Q: What does HSE06 give for Ag2Cu2TiS4 (space group I-42m)?
A: The frequency of the lowest Γ-point optical mode (negative values denote imaginary frequencies) is 49.79 cm^-1.